Computed values

| Formula | Space group | Case | Theory | Remark | Result |
|---|---|---|---|---|---|
| KGa3Cl8 | P2/c | - | r2SCAN+rVV10 | - | density 2.72 g/cm³; energy above competing phases 14 meV/atom; cohesive energy 3.22 eV/atom |
| Ba3Ta5O15 | P4/mbm | (210) surface | DFT-r2SCAN | - | surface energy 1.24 J/m2 |
| Al2VS4 | P-3m1 | - | DFT-HSE06 | - | calculated least direct gap 1.97 eV |
| BaSnSeS | P21/c | - | r2SCAN+rVV10 | - | density 4.90 g/cm³; energy above competing phases 26 meV/atom; cohesive energy 4.32 eV/atom |
| Ag8CuV7F48 | C2/m | - | DFT-r2SCAN | - | density 3.86 g/cm³; energy above competing phases 23 meV/atom; cohesive energy 3.99 eV/atom; states at Fermi level 0.00 per eV per atom |
| Zn6SiCl16 | I-43m | - | DFT-r2SCAN | - | volume 26.5 Å³/atom |
| VPt4 | I4/m | - | DFT-PBEsol | - | bulk modulus 283 GPa |
| NaLa(O2)2 | I41/amd | - | DFT-r2SCAN | - | density 4.79 g/cm³; energy above competing phases 78 meV/atom; cohesive energy 4.65 eV/atom |
| TcSn15Ge8Si7Te | P1 | - | DFT-r2SCAN | - | shear modulus 31 GPa; Young's modulus 80 GPa |
| ScZr2Ru4Bi | I4/mmm | (312)-oriented surface | r2SCAN+rVV10 | - | surface energy 2.32 J/m2 |
| CaYGaGeTe2 | R-3m | (0001) surface | r2SCAN+rVV10 | - | surface energy 0.14 J/m2 |
| LiGa5S8 | C2 | - | r2SCAN+rVV10 | - | volume 20.7 Å³/atom |
| HgInAlSiAs4 | I-4 | - | DFT-HSE06 | - | volume 24.7 Å³/atom |
| Sc2Nb2F13 | P-1 | - | DFT-r2SCAN | - | volume 13.9 Å³/atom |
| TlSbO3 | P-31c | - | DFT-r2SCAN | - | net magnetic moment 0.00 μB/atom |
| Rh7Au5Be10 | Amm2 | - | DFT-r2SCAN | - | bulk modulus 190 GPa |
| Mg | Fd-3m | - | r2SCAN+rVV10 | - | net magnetic moment 0.00 μB/atom |
| ordered Mg0.5Cd0.5BeS2 | C2221 | - | DFT-r2SCAN | - | net magnetic moment 0.00 μB/atom |
| zircon-type ThGeO4 | - | - | DFT-r2SCAN | - | hole self-trapping energy 0.42 eV; depth of the self-trapped hole's level 1.66 eV |
| Cu3S2 | P-421m | - | DFT-r2SCAN | - | formation energy -0.27 eV/atom |
| YCuAl | P-62m | (10-10)-oriented surface | DFT-r2SCAN | - | surface energy 1.53 J/m2 |
| Ba7CuIr8F48 | P1 | - | DFT-r2SCAN | the magnetic order is undecided | net magnetic moment 0.14 μB/atom |
| Co2Sn5 | C2/c | - | DFT-r2SCAN | - | bulk modulus 94 GPa |
| Ba3Te2O7 | C2/c | - | DFT-r2SCAN | - | calculated least direct gap 2.83 eV |
| Mg5PtV12O36 | P-1 | - | DFT-r2SCAN | - | density 4.10 g/cm³; energy above competing phases 24 meV/atom; cohesive energy 5.74 eV/atom |
| TlBaBiTeO6 | F-43m | (210) surface | r2SCAN+rVV10 | - | surface energy 0.92 J/m2 |
| Au7Al16As | Fm-3m | - | DFT-r2SCAN | - | volume 18.2 Å³/atom |
| WGeSi | I4mm | - | DFT-r2SCAN | - | density 11.07 g/cm³; energy above competing phases 94 meV/atom; cohesive energy 5.57 eV/atom; states at Fermi level 0.08 per eV per atom |
| Ti3NbAl2 | P-3m1 | O interstitial | DFT-r2SCAN | - | binding energy of one added O atom 4.33 eV; volume that one added O atom takes up 6.0 Å³ |
| PbCd3Ti4O12 | R-3 | - | DFT-r2SCAN | - | volume 12.9 Å³/atom |
| NiPd2Si3 | P21/c | - | DFT-r2SCAN | - | net magnetic moment 0.00 μB/atom |
| BaPtZn | P63/mmc | - | DFT-r2SCAN | - | bulk modulus 58 GPa |